Simulation summary

SnSi<sub>5</sub> (space group C2/m) was studied in HSE06, where its computed direct band gap equals 0.908 eV, its hole effective mass m<sub>h</sub>* harmonically averaged over directions equals 0.195 m_0, its Voigt–Reuss–Hill shear modulus equals 57.76 GPa, its Young's modulus (Voigt–Reuss–Hill average) equals 141.4 GPa, its Hill-averaged Poisson ratio equals 0.224 and its H<sub>V</sub> (empirical estimate) equals 8.722 GPa.
Within r2SCAN, SnPt<sub>2</sub>TiCa (space group I-4m2) is found to have a volume of 20.7 Å³/atom.